At the RPBE level, a Si dangling bond (backed by two Si and one Ge, a centre of the Pb family) near the interface of SiO2 on Si0.5Ge0.5(001) strained to Si (0.9 Å into the Si0.5Ge0.5 from interface 1, total charge 0, reaction: Si-H + HF → Si-F + H2) (remark: one path at one site in one model; not checked against measurements) shows a barrier for the forward reaction of 1.39 eV.
According to RPBE, cubic cadmium(II) selenide (F4̄3m, no. 216) (under uniaxial tension along [100], all other stress components relaxed) (remark: past the first instability in r2SCAN) has a σ_true (tension, ε = 27.5%) of 10.0 GPa, a σ_true (tension, ε = 30%) of 10.9 GPa, a σ_true (tension, ε = 32.5%) of 11.8 GPa, a σ_true (tension, ε = 35%) of 12.5 GPa, a σ_true (tension, ε = 37.5%) of 13.2 GPa and a σ_true (tension, ε = 40%) of 13.7 GPa.
According to HSE06 band edges on the r2SCAN+rVV10 line-up, a capacitor stack at 0 V (film: wurtzite ZnO (0001), both electrodes: Hf (0001)) (8 cation planes thick, hcp Hf strained to fit the film, single domain) (remark: this method missed its lab check; an interface reacted; sensitive to the k-mesh; a band edge is near the Fermi level in r2SCAN+rVV10, so carriers may spill into the film) has an electron SBH at the interface on the tail side of the polarization vector of 0.29 eV, an EC − EF at the interface that the polarisation points towards of 0.51 eV, a hole injection barrier at the electrode from which the polarization points away of 2.26 eV and a Schottky barrier for holes ΦBp (P toward the contact) of 2.04 eV.
At the r2SCAN+rVV10 level, the band of the Al-O stretch of OH bonded to two Al and Hf (the higher in wavenumber of 2 such; one mode per cell) at the reacting site before the step O-H* + (O)2HfCl2* → (O)3HfCl* + HCl (earlier: HfCl4 binds at O-H and loses Cl as HCl, then the grafted group loses Cl as HCl to another O-H) on hydroxylated α-Al₂O₃(0001) with a bridging OH density of 15.3 nm⁻² (A_cell = 1.4 nm²) shows a mean bond distance of the stretching bonds of 1.819 angstrom and a longitudinal Cartesian force constant between the bonded atoms of 10.7 eV/Å².